Computed values

Experiment gives KCuF3 (I4/mcm) an ordered moment of 0.54 μB (tetragonal polytype, I4/mcm, for Cu). According to r2SCAN+D4, perovskite KCuF3 (space group I4/mcm) has a spin magnetic moment μS on the copper atom of 0.73 Bohr magnetons.
At the r2SCAN level, brown phase CuNd₂BaO₅ (remark: 4f moments left out) shows a spin magnetic moment μS on the copper atom of 0.61 Bohr magnetons.